Calculated properties

| Formula | Symmetry | Case | Method | Remark | Heat of formation [eV/atom] |
|---|---|---|---|---|---|
| Ru0.5Ge0.5O2 | No. 136 | random mixed crystal | r²SCAN | - | -1.48 |
| Cu2Cd0.75Mn0.25GeS4 | No. 31 | random mixed crystal | r²SCAN | - | -0.54 |
| monoclinic La2NI2Cl | No. 12 | - | r2SCAN+rVV10 | - | -2.07 |
| Au0.746Al0.254 | Fm-3m | random alloy | r²SCAN | The cell didn't keep the structure that is given, since its atoms lie 0.47 Å (rms) from their sites, so its values are those of a distorted form | -0.20 |
| Te0.973O0.027 | P3121 | random alloy | r2SCAN+rVV10 | - | -0.01 |
| Zn(V0.75Al0.25)2O4 | No. 88 | random mixed crystal | r2SCAN+U | - | -2.49 |
| Sc0.25Y0.75VO4 | No. 141 | random mixed crystal | r²SCAN | - | -3.25 |
| monoclinic Ga7BN8 | No. 8 | - | r²SCAN | - | -0.61 |
| hexagonal Hf2GaC | No. 194 | - | r²SCAN | - | -0.85 |
| Y2Br2Cl | C2/m | - | r2SCAN+rVV10 | - | -1.93 |
| NiMn0.5Cu0.5F6 | No. 148 | random mixed crystal | r2SCAN+U | - | -2.09 |
| V0.75Mn0.25O2 | No. 51 | random mixed crystal | r2SCAN+U | - | -2.31 |